DFT results

r2SCAN+rVV10 predicts that RbCsSe (F-43m, cubic) has a volume of 45.7 Å³ per atom.